First-principles data

According to LAK, a 2D sheet of Sn<sub>2</sub>SSe (on the lattice of Ge2SSe) has a mean electron mass of 1.30 electron masses. At the DFT (LDA) level, BaPbZr<sub>2</sub>O<sub>6</sub> (Amm2) (remark: doubtful: the result may have an error that comes from the set-up or the analysis) shows a mean electron mass of 0.59 electron masses. At the DFT (r2SCAN) level, ScBiAl2O6 (R3) (+1% biaxial strain in the (0001) plane) shows a mean electron mass of 0.61 electron masses. According to DFT (r2SCAN), PbAl<sub>2</sub>TiO<sub>6</sub> (P4/mmm) (on the lattice of PbAl2HfO6) (remark: doubtful) has a mean electron mass of 1.24 electron masses.